DFT results

[DFT (r2SCAN)] AgLiCdSiS4 (I-4): harmonic mean of the directional hole effective masses = 1.150 mₑ